MgZn3S2Se2 in P3m1 / rSCAN / hole mass (harmonic mean over directions): 0.468 m_e
Zr3GeO8 in Immm / DFT (PBE) / hole mass (harmonic mean over directions): 1.881 m_e / shear modulus (Hill average): 91.91 GPa / Young's modulus (Hill average): 237.8 GPa